Calculated properties

Formula	Space group	System	Method	Density of states within about 0.2 eV of the Fermi level [states/eV per atom]
orthorhombic MoPAs(010) surface	Cmc21, #36	5.8 Å film	r2SCAN meta-GGA	0.690